We ran r2SCAN meta-GGA on interstitial C in HfO2 [P42/nmc] and found that its Q_Bader(C), q = -2 is -1.03 e.